Computed values

PBE predicts that Pb2GaSbO6 (P4/mmm, no. 123) has a formation energy from the elements of -1.30 eV/atom.
PBEsol gives NbSiC2 (P3m1, no. 156) a ρ_calc of 4.957 g/cm³, an average nearest-neighbour interatomic distance of 1.960 angstrom, a cell parameter a of 3.207 angstrom, a c lattice constant of 10.90 angstrom and a mean bond length between the Nb site and its 4 nearest neighbours of 2.064 angstrom.
GFN1-xTB (tight binding) gives CdPb3Te4 (Pm-3m, no. 221) (+2.4% biaxial strain in the (001) plane) a mean atomic volume of 31.3 Å^3/atom.
Stillinger-Weber (force field) predicts that a sheet of MoSe2 (+0.5% biaxial strain in its plane) (remark: without LO-TO splitting) has an ω_max(Γ) of 404 1/cm.